DFT results

Formula & Space group & Functional & Result \\
\hline
TlFeTe2 & No. 12 & r2SCAN+rVV10 & largest site-resolved magnetic moment 3.23 μ_B; magnetization 0.00 T; E(lowest non-FM order) − E(FM) -297 meV per magnetic atom \\
NaAlSnS$_4$ & I$\bar{4}$ & r2SCAN meta-GGA & formation energy -1.0 eV per atom \\